DFT results

r²SCAN predicts that a P-on-Sb substitution in pyrochlore Ca2Sb2O7 (on 1 of 8 sublattice sites) (remark: doubtful) has a substitutional energy of -0.13 eV.
optB86b-vdW predicts that a Cd-on-In substitution (7-fold site) in rhombohedral Pt3In4 in R-3m (on 1 of 16 sublattice sites) (remark: doubtful: it includes the strain energy of another functional's geometry) has a substitutional energy of 0.36 eV.
PET-OMAD-S (machine-learned potential) predicts that Si substituting for Sb (site 3 of 7) in In2Ga2Al3Sb7 in P1 (1 in 14) has a substitutional energy of 0.82 eV.
r²SCAN gives a B-on-C substitution in tetragonal YC2 (on 1 of 16 sublattice sites) a substitutional energy of 0.54 eV.